Simulation summary

interstitial H near the interface of pseudomorphic Al0.25Ga0.75As on GaAs(001), 2.8 Å into the Al0.25Ga0.75As from interface 1, bonded to 1 As + 1 Ga at charge +1, bonded to 1 Al at charge -1
functional: r²SCAN
remark: one site in one model; one charge is only metastable; the same calculation in HSE06 missed its lab check
transition level above valence band of GaAs (0/-1): -0.02 eV

an As vacancy with added H near the interface of Al2O3 on Ga-terminated GaAs(001), 1.7 Å into the GaAs from interface 1, the upper cation-terminated (001) face of GaAs against Al2O3
functional: TASK
remark: one site in one model; a metastable level in HSE06; includes a wider rearrangement of the stack; its depth differs with its charge; the same calculation in HSE06 missed its lab check
transition level above valence band of GaAs (-1/-2): 0.45 eV